Simulation summary

Sr2Ir2Sn (C2/c) by r2SCAN meta-GGA => volume 25 A^3/atom
Sr2PdCu2 (C2/m) by r2SCAN meta-GGA => volume 25 A^3/atom
Li4MnVW2O12 (P1) by r2SCAN+U => volume 10 A^3/atom
SrB4Se7 (Pmn21) by r2SCAN meta-GGA => volume 19 A^3/atom